Computed values

| compound | symmetry | system | functional | remark | total magnetization of the cell [μB] | maximum spin magnetic moment on a single atom [μB] |
|---|---|---|---|---|---|---|
| CaOBr | - | Te on the Br site in a sheet, substituted fraction x = 1/8 | DFT (PBEsol) | doubtful: the cell isn't fully relaxed | 0.111 | 0.067 |
| Ruddlesden-Popper Al$_2$Gd$_2$SrO$_7$ | - | neutral Gd vacancy defect, supercell of 48 atoms | DFT (PBEsol) | - | 46 | 6.841 |
| CaCsSbCl$_6$ | P312, no. 149 | Pb on the Sb site, 25% Pb-doped | r2SCAN meta-GGA | - | 1 | 0.213 |
| Ca4N2Se | Cmcm | Br substituting for Se, 1 in 4 | DD-RSH-CAM | doubtful | 0.500 | 0.039 |
| Pt3Al | I4/mcm | Mn substituting for Al, 1 in 8 | N12 | - | 4.353 | 3.669 |
| ordered GaAs$_{0.75}$Sb$_{0.25}$ | I$\bar{4}$2m, no. 121 | neutral Sb vacancy defect, supercell of 40 atoms | optB88-vdW | doubtful | 0.484 | 0.049 |
| sodium orthothioborate | C2/c, no. 15 | neutral Na vacancy defect (site 1 of 2), supercell of 28 atoms | r2SCAN meta-GGA | - | 1 | 0.092 |
| RbSbO$_2$ | C2/c, no. 15 | neutral Cu at an interstitial site, supercell of 32 atoms | DFT (PBEsol) | - | 1 | 0.050 |